Cl/Si(001)-(2×1) with rebonded SB-type steps, reaction Si2H6(g) + Cl* → SiH3* + SiH3Cl(g) (exchange with a surface group; the two bonds swap partners) at a surface Si atom that is rebonded to a step, slab model with a 4.73 nm² lateral cell / RPBE//r2SCAN+rVV10 (remark: not checked against measurements; other bonds change too; the product isn't quite the equation's) / reverse barrier from the adsorbed products 0.51 eV
splitting of surface-bound CH3C(C)CH3 into surface-bound CH3C(C)CH2 and one hydrogen adatom on the (001) face of beta-Mo2N terminated by molybdenum and nitrogen / optB88-vdW//rev-vdW-DF2 (remark: the same calculation in rev-vdW-DF2 missed its lab check) / reaction barrier measured from the adsorbed reactant 0.74 eV
dehydrated a-SiO2 (strained, exposed Si sites, 1.4 free OH nm⁻²), reacted Mo(NMe2)4 (split into C6H18MoN3 (on O) and C2H6N (on Si)), coverage = 0.69/nm2 / r2SCAN on r2SCAN+rVV10 geometries (remark: one small patch, and a learned potential made the glass; the surface is metastable, as it has a lower form; other products may be lower) / change in vacuum level on adsorption (after minus before) -0.65 eV
addition channel of the gas-phase RuO4 + H2 reaction leading to RuH(O)3(OH) / CCSD(T)//ωB97X-D3(BJ) (remark: not checked against measurements; its basis overbinds saddles with such heavy atoms, so the barrier is probably too low) / 298 K activation enthalpy for the singlet channel measured from the separated-reactant asymptote 229.8 kJ/mol
polar Pca2₁ phase of ZrO2 with 6.25 cat.% Sr and compensating vacancies on 3.12% of O sites, the Sr filling adjacent cation planes perpendicular to b in turn, zero stress, Zr30Sr2O62 supercell, homogeneous polarization switching via the tetragonal phase / HSE06 on r2SCAN+rVV10 geometries (remark: not checked against measurements; the tetragonal structure is distorted; the reversed state isn't stable) / energy barrier to attain the tetragonal phase 34.9 meV per formula unit
α-Al2O3 [R-3c], F on O's site next to Ga on Al's site, charge -1 / r²SCAN / q_Bader(O) for one atom 5.1 Å from the defect center -1.68 e
NH3 adsorbed on amorphous Si3N4 with 4.3 NH2 and 4.3 NH per nm², coverage 0.86 per nm², intact / CCSD(T)-corrected RPA+rSE//r2SCAN+rVV10 (remark: not checked against measurements; one small patch, and a learned potential made the glass; the surface is metastable, as it has a lower form) / adsorption energy E_ads (negative = exothermic) -0.50 eV
wurtzite GaN [P63mc], vacancy of Ga next to a vacancy of N, net spin 1 μB at charge +1 and 0 μB at charge 0 / r2SCAN + one-dimensional multiphonon theory with HSE06 coupling (remark: from an extrapolated curve; depends on where the coupling is taken; such values missed their lab check badly, and real capture can be far faster) / hole capture cross-section σp at 300 K via direct multiphonon emission, defect charge q = 0 before capture 5.5e-16 cm²
reaction 2 Co(CO)3(NO)(g) + 1/2 Si2Cl6(g) + 13/2 H2(g) → Co2Si(s) + 6 CO(g) + 3 HCl(g) + 2 NH3(g) + 2 H2O(g) / rev-vdW-DF2 (remark: this method missed its lab check, putting depositions too far uphill) / reaction energy from total electronic energies 0.13 eV / thermodynamic driving force as ΔG of reaction at 200 °C, each gas at 1 bar -2.33 eV / thermodynamic driving force as ΔG of reaction at 300 °C, each gas at 1 bar -2.96 eV / thermodynamic driving force as ΔG of reaction at 400 °C, each gas at 1 bar -3.56 eV
an isolated pair of neutral Ti and Ge atoms, lowest electronic state found, classical scattering by the repulsive part of the potential, by centre-of-mass energy / scalar-relativistic PBE0 (remark: not checked against measurements) / elastic momentum-transfer cross section Qm at 100 eV 3.71 Å² / elastic momentum-transfer cross section Qm at 300 eV 2.22 Å² / elastic momentum-transfer cross section Qm at 1000 eV 1.11 Å² / elastic momentum-transfer cross section Qm at 3000 eV 0.566 Å²
a shorted capacitor of tetragonal (P4mm) BaTiO3 (001) between RuO2-ended SrRuO3(001) electrodes, 17 cation planes thick, ending in BaO, cubic perovskite SrRuO3 strained to fit the film, abrupt single-domain model / TASK on r2SCAN+rVV10 geometries (remark: the same calculation in HSE06 missed its lab check; sensitive to spin) / electron SBH at the interface on the tail side of the polarization vector 1.28 eV / electron barrier height for polarization directed toward the interface 0.44 eV / hole Schottky barrier height with polarization pointing away from the interface 1.32 eV / p-type SBH (polarization into the interface) 2.16 eV
Lu-Nb co-doped m-HfO2 (P21/c), 12.5 cat% Lu and 12.5 cat% Nb, zero stress, one Hf24Lu4Nb4O64 special quasirandom structure (SQS) / r²SCAN / mean static k value at fixed strain 19.3 / minimum principal static dielectric constant (clamped, constant strain) 15.6 / second-largest principal static permittivity at constant strain 20.0 / highest principal component of the static clamped-strain permittivity 22.2
methylated silica glass (SiCOH) with equal numbers of methyl groups and Si atoms (simulation cell Si22C22O33H66), one CH4 molecule, bottleneck of one cell, centre to nearest atom in the undisturbed glass: 1.67 Å, closest contact: H–H 2.10 Å, transition state / r2SCAN+rVV10 (remark: the glass is a bond-switching model) / 7th highest harmonic vibrational wavenumber of the guest in the rigid glass 1320 cm⁻¹ / 8th highest harmonic vibrational wavenumber of the guest in the rigid glass 1310 cm⁻¹ / 9th highest harmonic vibrational wavenumber of the guest in the rigid glass 1310 cm⁻¹ / 10th highest harmonic vibrational wavenumber of the guest in the rigid glass 370 cm⁻¹ / 11th highest harmonic vibrational wavenumber of the guest in the rigid glass 210 cm⁻¹ / 12th highest harmonic vibrational wavenumber of the guest in the rigid glass 200 cm⁻¹
gas-phase dissociation AlF3(NHMe2)⁺ (in loosely held pieces) → AlF3 + HNMe2⁺ / ωB97M-V//ωB97X-D3(BJ) (remark: not checked against measurements) / E_diss at 0 K 0.41 eV
Ru(0001) (clean surface), tetrakis(dimethylamido)hafnium adsorbed on a full inhibitor layer of ethanol (bound by EtOH → C2H5O* + ½ H2; 5.7 per nm²), 1.57 nm² supercell, gas pressure 10 Pa / transition-state theory on r2SCAN+rVV10 (remark: not checked against measurements; with estimated vibrations) / log10 of the equilibrium fractional coverage by the intact molecule at 250 °C, ignoring reactions -9.6
isolated system of one neutral manganese atom and one neutral nickel atom, lowest-energy spin-unrestricted solution found / scalar-relativistic CCSD(T) (remark: unlike r2SCAN's) / net number of unpaired spins at a separation of 1.2 Å 1 / net number of unpaired spins at a separation of 2 Å 7